- 4H-SiC, nitrogen–arsenic defect pair (N_C–As_Si), 4H polytype, charge +1, spin 1/2, on the hexagonal site of C and the quasi-cubic site of Si, about Cs symmetry, nucleus: C with 3 Si at 1.88 to 1.90 Å and 1 As at 1.92 Å, 1.92 Å from the atom with the most spin: HSE06 isotropic HFCC for ¹³C 11.6 MHz, anisotropic ¹³C HFC A_aniso (A∥ = A_iso + 2A_aniso) 6.04 MHz, net spin within the atom's Voronoi cell 0.059 electrons, s-orbital spin population in the atom's PAW sphere 0.002 electrons, l = 1 component of the spin population in the atom's PAW sphere 0.025 electrons
- cubic diamond (C), nitrogen–vacancy centre (V_C–N_C), charge -2, spin 1/2, about Cs symmetry, nucleus: C with 4 C at 1.53 to 1.55 Å, 2.45 Å from the atom with the most spin, mean of 2 alike, the higher in isotropic coupling's size of 2 such: r2SCAN on HSE06 geometries (remark: in a test radical the isotropic part was over 25% off the all-electron value) isotropic HFCC for ¹³C 23.3 MHz, anisotropic ¹³C HFC A_aniso (A∥ = A_iso + 2A_aniso) 2.68 MHz